DFT results

[r2SCAN] LaPd2GaGe in P4/nmm, no. 129: Ga quadrupolar coupling magnitude = 9.52 MHz, highest Ga NQR frequency = 4.76 MHz, Vzz at the Ge nucleus = 0.39 ×10²¹ V/m², asymmetry parameter of the electric field gradient at Ge = 0.00, Ge quadrupolar coupling magnitude = 1.83 MHz, highest Ge NQR frequency = 0.305 MHz
[r²SCAN+rVV10] Y4GeBiTe2 in P2/m, no. 10: Bi quadrupolar coupling magnitude = 39.0 MHz, highest Bi NQR frequency = 6.48 MHz
[r2SCAN] Pb3Zr2TiO9 in Cm, no. 8: compression modulus = 123 GPa
[r2SCAN] Al2SnO5 in Cmcm, no. 63: density-of-states mass of conduction electrons = 0.41 m_0, Nc at 300 K = 6.6e+18 cm^-3, energy of the next conduction band above the lowest one = 1.37 eV, effective mass of holes = 2.7 m_0, DOS effective mass m*_DOS (holes) = 9.8 m_0, Nv at 300 K = 7.7e+20 cm^-3